Computed values

When Ca2PtScO6 (P21/c) is calculated with r²SCAN, the calculated band gap with spin-orbit coupling is 0.00 eV. We ran r²SCAN on La$_{2}$ZrTiIr$_{2}$ (Ibam) and found that its states at the Fermi level per eV per atom of its element (La 5d) is 1.21, its states at the Fermi level per eV per atom of its element (La 4f) is 0.11, its states at the Fermi level per eV per atom of its element (Zr 4d) is 0.90, its states at the Fermi level per eV per atom of its element (Ti 3d) is 1.04 and its states at the Fermi level per eV per atom of its element (Ir 5d) is 0.29.